Computed values

At the HSE06 (our DFT code, on a learned potential's structure, coarse mesh) level, a Σ = 19 (331) rhodium grain boundary with a substitutional fluorine solute on the expanded site shows a grain boundary segregation energy per defect of -2.70 eV and a grain boundary energy per unit area of -1.33 J m-2.
According to DFT (r2SCAN), a Σ19(331) CSL boundary in Ir with O solute in interstitial void 1 has a grain boundary segregation energy per defect of -1.57 eV, a grain boundary energy per unit area of -0.14 J m-2 and an excess volume of 0.713 Å.
At the DFT (r2SCAN) level, a 2-fold supercell of the Σ5(210) grain boundary in copper with phosphorus replacing the host atom at the small-volume site shows a grain boundary segregation energy per defect of -0.98 eV, a grain boundary energy per unit area of 0.46 J m-2, an excess volume of 0.658 Å and a resistance-area product of 0.533 fΩ m².
At the PET-MAD (a learned potential) level, a (20-21) grain boundary in Ru with O at interstitial site 2, in a 3-fold supercell shows a grain boundary segregation energy per defect of -0.9 eV and an excess volume of 0.183 Å.
According to DFT (r2SCAN), a Σ19(331) grain boundary in Ir with its roomy atom taken out has a grain boundary segregation energy per defect of -1.46 eV, a grain boundary energy per unit area of 1.46 J m-2 and an excess volume of 0.328 Å.
According to r2SCAN (VASP, cutoff ev: 450, mesh ang: 32), a Σ5(310) CSL boundary in Co decorated with C at interstice no. 1 has a grain boundary segregation energy per defect of -0.91 eV and a grain boundary energy per unit area of 0.66 J m-2.
At the HSE06 (VASP, on a learned potential's structure, coarse mesh) level, a Σ9(221) grain boundary in Cu with C at interstitial site 1, O at the loose substitutional site and S at the tight substitutional site shows a grain boundary segregation energy per defect of -0.69 eV and a grain boundary energy per unit area of -0.91 J m-2.
At the r2SCAN (our DFT code, on a learned potential's structure, mesh ang: 32) level, a Σ = 13 (320) boundary in molybdenum with two atoms missing (one from the expanded site, one from the compressed site) shows a grain boundary segregation energy per defect of -1.82 eV and a grain boundary energy per unit area of 3.112 J m-2.
At the r2SCAN (our DFT code, on a learned potential's structure, grain ang: 18, mesh ang: 40, relaxed ang: 12) level, a Σ19(331) Rh grain boundary with S at interstitial site 1 and N at the loose substitutional site shows a grain boundary segregation energy per defect of -0.96 eV.
According to LDA (VASP, on a learned potential's structure, mesh ang: 32), the Rh Σ13(320) GB with interstitial B at site 1 has a grain boundary segregation energy per defect of -1.48 eV and a grain boundary energy per unit area of 0.85 J m-2.
According to r2SCAN (VASP, on a learned potential's structure, cutoff ev: 450, mesh ang: 32), a Σ5(310) tilt boundary in copper with carbon occupying interstice 1, the large-volume host atom replaced by oxygen and the small-volume host atom removed has a grain boundary segregation energy per defect of -0.89 eV.
At the DFT (r2SCAN) level, a Σ27(115) grain boundary in Cu with S at interstitial site 1 shows a grain boundary segregation energy per defect of -0.47 eV, an excess volume of 1.15 Å and a resistance-area product of 0.658 fΩ m².